| compound | space group | system | functional | result | experimental value |
|---|---|---|---|---|---|
| CeHf7O16 | P-1 | V_Ce^{×} | r²SCAN | change in total cell magnetization due to one vacancy 0.00 Bohr magnetons | - |
| Pd6S | P-31c | - | r2SCAN+rVV10 | incompressibility 166 GPa | - |
| PtTi3N2 | P63/mmc | - | r²SCAN | mass per unit volume 8.72 g/cm³; energy relative to the most stable decomposition products 52 meV/atom; cohesive energy 6.47 eV per atom; electronic density of states at the Fermi level N(EF) 0.43 per eV per atom | - |
| Ba4TiN4 | P-1 | - | r²SCAN | shear modulus of elasticity 20 GPa; Young's modulus E 54 GPa | - |
| C40 NbGe2 | - | - | revTPSS | heat of formation -0.52 eV per atom | formation enthalpy = -20.8 kcal/mol (298 K) |
| LuBiO4 | P4/nbm | - | DD-r2SCANH with spin-orbit coupling | lowest direct band-to-band transition energy minus band gap in DD-r2SCANH 0.05 eV | - |
| Er2GaAl3 | R-3m | (10-17) surface | r²SCAN | WF 3.49 eV | - |
| SbTeSe | C2/m | - | optB86b-vdW | calculated electronic band gap 0.00 eV | - |